DFT results

Task: estimate the r2SCAN meta-GGA result for an isolated 1.29 nm thick (100) slab of cubic NiAl (nickel monoaluminide) (Pm-3m, No. 221) (9 atomic layers, Al-terminated on both sides, ordered Cl adlayer of 6.1 atoms/nm² on the top surface) (remark: this method missed its lab check on elements' work functions).
Answer: work function (mean of the top and bottom faces) 4.19 eV

Q: What does r2SCAN+rVV10 give for a polar o-phase (Pca21) ZrO2(001) capacitor with NiO2-terminated LaNiO3(001) top and bottom electrodes shorted together (8 cation planes thick, cubic perovskite LaNiO3 strained to fit the film, abrupt single-domain model, polarization counted from cubic fluorite, planes counted from the interface that the polarization points away from) (remark: not checked against measurements; the electrode is strained by up to 5.7%; an electrode reconstructed)?
A: The mean cation Bader charge in cation plane 1 is 2.67 e, the mean cation Bader charge in cation plane 2 is 2.69 e, the mean cation Bader charge in cation plane 3 is 2.68 e, the mean cation Bader charge in cation plane 4 is 2.68 e, the mean cation Bader charge in cation plane 5 is 2.68 e and the mean cation Bader charge in cation plane 6 is 2.69 e.

Task: estimate the transition-state theory on rev-vdW-DF2//r2SCAN+rVV10 result for the reaction [C2F3O2]* + HfCp(NMe2)3 → NMe2* + [C2F3O2]Hf(C5H5)(NMe2)2* (HfCp(NMe2)3 = (cyclopentadienyl)tris(dimethylamido)hafnium) at a full inhibitor layer of CF3COOH (bound by CF3COOH + OH* → C2O2F3* + H2O; 4.2 per nm²) on a-HfO2 slab with 6.7 surface OH per nm² (cell footprint 1.19 nm², gas pressure set to 10 Pa) (remark: not checked against measurements; an unconfirmed saddle; one patch of a glass that a learned potential made; the product can fall back, so it assumes a further step that takes 1 s; with estimated vibrations).
Answer: log10 of the net rate per site in s⁻¹, ignoring competing reactions (150 °C) -18.1, log10 of the net rate per site in s⁻¹, ignoring competing reactions (250 °C) -18.0 and log10 of the net rate per site in s⁻¹, ignoring competing reactions (350 °C) -18.0

Task: estimate the DD-PBE0 on HSE06 geometries result for Ga on N's site in wurtzite GaN (P63mc) (charge 0, spin 1, about C3v symmetry, nucleus: Ga with 4 N at 1.95 to 1.96 Å, 3.73 Å from the atom with the most spin, mean of 3 alike) (remark: the isotropic part lacks core polarization).
Answer: isotropic ⁶⁹Ga hyperfine coupling a -9.81 MHz and axial ⁶⁹Ga hyperfine coupling b (A∥ = a + 2b) 0.24 MHz

Task: estimate the HSE06 on r2SCAN geometries result for an O atom (bonded to 3 Ga and 1 Zn; 3.00 Å from the defect) at an O vacancy holding two H (charge 0; as two H on metals; the missing O was bonded to 2 In and 1 Ga; nearest metals Ga at 1.9 Å, In at 2.0 Å, In at 2.5 Å, Zn at 3.1 Å and Ga at 3.4 Å) in melt-quenched amorphous InGaZnO4 (quench rate 3 K/ps) (remark: such values missed their lab check; a learned potential made the glass).
Answer: quadrupole coupling C_Q of ¹⁷O 3.02 MHz

Q: What does r2SCAN meta-GGA give for the Σ9 (221)[1-10] symmetric tilt grain boundary in fcc Al (remark: this method missed its lab check)?
A: The grain boundary energy is 0.585 J/m² and the excess volume per area is 0.42 Å.

Task: estimate the ωB97M-V//ωB97X-D3(BJ) result for the dissociation of AlH2F into AlH2 and F in the gas phase (remark: not checked against measurements).
Answer: bond dissociation energy at 0 K 6.83 eV

Q: What does HSE06 hybrid DFT give for HfAuGa (P-6m2) (r2SCAN structure)?
A: The ballistic conductance per area (across the (0001) plane) is 0.168 ×10¹⁵ S/m², the ballistic conductance per area (across the (10-10) plane) is 0.172 ×10¹⁵ S/m², the ballistic conductance per area (across the (11-20) plane) is 0.175 ×10¹⁵ S/m² and the ballistic conductance per area (across the (10-11) plane) is 0.177 ×10¹⁵ S/m².

Q: What does rev-vdW-DF2 give for HCHO(ads) on TiN(100) with N/Ti termination?
A: The shortest bond from adsorbate C to surface Ti is 2.25 Å, the shortest bond from adsorbate O to surface Ti is 1.83 Å, the C-H bond length within the adsorbate is 1.11 Å and the C-O bond length within the adsorbate is 1.43 Å.

Q: What does transition-state theory on RPBE with PBEsol's prefactor give for one Ir adatom at the triangular-microfaceted B step of the Rh(111) surface (remark: the same calculation in r2SCAN+rVV10 missed its lab check on barriers; the adatom is metastable, as it's lower once it enters or rearranges the surface; the prefactor is assumed, and may be tenfold off)?
A: The rate per path of descending the step by exchange (25 °C) is 3.4e+10 s⁻¹ and the rate per path of descending the step by exchange (100 °C) is 7.7e+10 s⁻¹.

Task: estimate the ωB97M-V//ωB97X-D3(BJ) result for the gas-phase DEA reaction TeBr3 + e⁻ → TeBr2 + Br⁻ (remark: not checked against measurements).
Answer: thermochemical threshold energy at 0 K -2.28 eV

Q: What does r2SCAN meta-GGA give for the Cl-P pair (Cl_Se–P_Se) in 2H-tungsten diselenide (2H polytype, at the measured lattice, charge 0, atom: W with 1 P at 2.43 Å, 1 Cl at 2.47 Å and 4 Se at 2.51 to 2.54 Å, 2.4 Å from the defect)?
A: The Bader charge of W (ground state) is 1.08 e and the change in the Bader charge of W (from the perfect crystal) is 0.00 e.

Task: estimate the r2SCAN on r2SCAN+rVV10 geometries result for a surface O atom (bonded to 5 Mg, and to Si of the adsorbate; 0.1 Å above the adsorbate-free surface's top heavy atom) beside intact adsorbed trisilylamine on MgO(100) (clean surface) (adsorption density 0.71 nm⁻²) (remark: at best metastable, as a reacted form is lower).
Answer: Bader charge of O (ground state) -1.69 e and Bader charge of O (with the core hole, counting its charge) -0.98 e

Q: What does HSE06-D3(BJ)//r2SCAN+rVV10 give for the reaction Al* + 3 F* + 3 C2H6(g) → Al vacancy + Al(C2H5)3(g) + 3 HF(g) at a top Al atom (originally bonded to 5 F) on amorphous AlF3 (in-plane supercell area: 1.39 nm2) (remark: r2SCAN+rVV10 missed its lab check on which materials etch; one site of one small amorphous model)?
A: The overall reaction energy per atom removed is 9.80 eV.

Task: estimate the LAK on r2SCAN geometries result for an In atom (neighbours O at 2.08, 2.18, 2.22, 2.26 and 2.28 Å; nearest metal In at 3.01 Å; 1.88 Å from the defect) at an O vacancy (charge +1; the missing O was bonded to 3 In; nearest metals In at 1.5 Å, In at 1.9 Å, In at 3.4 Å, Zn at 3.5 Å and In at 3.5 Å) in In-Zn-O in the amorphous phase (In:Zn at. ratio 2:1) (remark: not checked against measurements; a learned potential made the glass; it may ionize in a larger cell; the isotropic part lacks core polarization; this form is never the stable one in HSE06).
Answer: isotropic ¹¹⁵In hyperfine coupling 781 MHz, principal ¹¹⁵In hyperfine value (smallest in size) 732 MHz, principal ¹¹⁵In hyperfine value (middle in size) 735 MHz and principal ¹¹⁵In hyperfine value (largest in size) 875 MHz

Task: estimate the r2SCAN meta-GGA result for fcc Cu(100) with 4.9 N atoms per nm², deposited at random and annealed (mean of 2 samples, 102 Å² surface cell) (remark: not checked against measurements; some of the deposited atoms didn't stay).
Answer: fraction of reflected electrons that keep their in-plane wavevector 0.51 and fraction of electrons reflected into another band 0.00